| compound | symmetry | theory | result |
|---|---|---|---|
| CaTl4F6 | R-3 | r²SCAN | electronic permittivity 3.12; lowest optical vibration 38 cm⁻¹; top vibration frequency 402 cm⁻¹ |
| HfS3 | P2_1/m | r²SCAN | electronic permittivity 6.80 |
| InBiTe3 | R3m | r²SCAN | electronic permittivity 19.39 |
| AlSrSiH | P3m1 | r²SCAN | electronic permittivity 11.28; lowest optical vibration at Γ 152 cm⁻¹; highest vibration at Γ, with the longitudinal shift 1357 cm⁻¹; mean frequency of the polar vibrations 205 cm⁻¹ |
| Ba2TiO4 | Cmcm | r²SCAN | electronic permittivity 4.63; lowest optical vibration at Γ 49 cm⁻¹; highest vibration at Γ, with the longitudinal shift 624 cm⁻¹; mean frequency of the polar vibrations 164 cm⁻¹ |
| YOBr | P4/nmm | r²SCAN | electronic permittivity 3.89 |
| KNO3 | P6_3mc | r²SCAN | electronic permittivity 2.07; lowest optical vibration at Γ 72 cm⁻¹; highest vibration at Γ, with the longitudinal shift 1480 cm⁻¹ |
| HgSnF6 | R-3 | r²SCAN | electronic permittivity 2.45; lowest optical vibration at Γ 88 cm⁻¹; highest vibration at Γ, with the longitudinal shift 616 cm⁻¹ |